First-principles data

Compound & Symmetry & Case & Method & Remark & Result \\
\hline
tetragonal PrMnO4 & I41/amd, no. 141 & - & DFT (r2SCAN) & 4f moments left out & maximum on-site magnetic moment 1.43 μ_B; μ_0M 0.00 T; energy by which FM order is favored over the best competing order -8 meV per magnetic atom \\
tetragonal AgCuMgSiTe4 & I-4, no. 82 & - & r2SCAN+rVV10 & - & V/N 29.0 Å³ per atom \\
TlNi3S3 & R-3 & - & r2SCAN+rVV10 & - & ΔH_f -0.40 eV per atom \\
tetragonal FeNi9Ga2 & P4/mmm, no. 123 & (1 1 3) surface plane, slab: large & learned potential, on a structure that it relaxed and DFT didn't & - & hydrogen adsorption energy predicted by a machine-learning interatomic potential on a structure optimised by the potential rather than by DFT -0.77 eV; CO adsorption energy E_ads by machine-learned force field (MLFF-optimised geometry, not re-optimised with DFT) -1.703 eV; machine-learning force field (MLFF) ΔE_ads(H) − ΔE_ads(CO) after MLFF relaxation with no DFT refinement 0.94 eV \\
rhombohedral Sm4Mg3Al & R-3m, no. 166 & - & DFT (r2SCAN) & - & V/N 27.5 Å³ per atom \\
AgPt8Sn7S8 & P1 & - & DFT (r2SCAN) & - & V/N 19.4 Å³ per atom \\
tetragonal Zr3O4Te2 & I4/mmm, no. 139 & (0 0 1) surface plane & DFT (r2SCAN) & - & ionisation energy 5.56 eV \\
orthorhombic Sr3SiO & Pnma, no. 62 & point defect Cl_{O} & a hydrogen-like model (on r2SCAN+rVV10's band mass) & a hydrogen-like estimate & E_C − E_D (HSE06) 0.00 eV; deepest defect level from the nearest band edge (HSE06) 0.00 eV \\
triclinic MoIn3Al8Sb12 & P1, no. 1 & - & r2SCANh & - & ΔH_f -0.17 eV per atom \\
monoclinic SrSc4Si5O17 & P21/m, no. 11 & - & r2SCAN+rVV10 & - & total magnetic moment per atom 0.00 Bohr magnetons per atom \\
V2P & Pnma & - & r2SCAN+rVV10 & - & density ρ 5.90 g/cm³; E_compound − E_competing phases -9 meV/atom; cohesive energy 5.36 eV per atom; density of states at the Fermi energy 0.64 per eV per atom \\
monoclinic AgPd2F5 & C2/m, no. 12 & - & r2SCAN+rVV10 & - & total magnetic moment per atom 0.00 Bohr magnetons per atom \\